Computed values

LAK on r2SCAN geometries gives an O atom (bonded to 3 In and 1 Zn; 3.11 Å from the defect) at an O vacancy holding two H (charge +2; as one H on metal and a hydroxyl; the missing O was bonded to 2 In and 1 Zn; nearest metals In at 2.0 Å, In at 2.3 Å, Zn at 2.7 Å, Ga at 3.4 Å and Ga at 3.6 Å) in InGaZnO4 (amorphous) (remark: such values missed their lab check; a learned potential made the glass; the structure isn't a minimum in HSE06) a quadrupole coupling C_Q of ¹⁷O of -1.36 MHz.